DFT results

We ran MACE-MPA-0 (machine-learned potential) on Ge2 S4 Sb2 Se1 in Cm (remark: doubtful: the cell and its end members may not have kept one structure) and found that its mixing enthalpy with respect to Cm Ge2Sb2Se5 and Cm Ge2Sb2S5 is 4.853 meV per atom.

We ran r2SCAN+rVV10 on Ge2Sb2Se3S2 in Cm (remark: doubtful: it includes the strain energy of another functional's geometry) and found that its mixing enthalpy with respect to Cm Ge2Sb2Se5 and Cm Ge2Sb2S5 is 6.033 meV per atom.